Simulation summary

Task: estimate the transition-state theory on HSE06-D3(BJ)//r2SCAN+rVV10 result for the reaction [C4H9O3P]H* + Ru(EtCp)(dmpd) → [C4H9O3P]Ru(EtCp)* + Hdmpd (Ru(EtCp)(dmpd) = (2,4-dimethylpentadienyl)(ethylcyclopentadienyl)ruthenium) at a full inhibitor layer of butylphosphonic acid (bound by BuPO3H2 + OH* → PC4H10O3* + H2O; 3.4 per nm²) on amorphous SiO2 with 4.1 OH per nm² (1.45 nm² cell, gas at 10 Pa) (remark: not checked against measurements; one patch of a glass that a learned potential made; the separated products may be too high; the slab has a lower form; with estimated vibrations).
Answer: EA (Arrhenius) for volatile product desorption at 250 °C 1.43 eV and log10 of the desorption rate constant of the gaseous product in s⁻¹ at 250 °C 0.4